## BaSrZrTiO6 [P4/nmm]
MACE-MPA-0 (machine-learned potential) results
heat of formation: -3.31 eV atom⁻¹

## GaAlNP [No. 160]
PET-OMAD-S (machine-learned potential) results
average volume per atom: 15.4 Å^3/atom

## PtB [P63/mmc]
r2SCAN meta-GGA results
heat of formation: 0.20 eV atom⁻¹

## magnesium bismuth titanium oxide MgBi2TiO6 [No. 146], -0.8% biaxial strain in the (0001) plane
RPBE results
average electron effective mass: 0.92 m0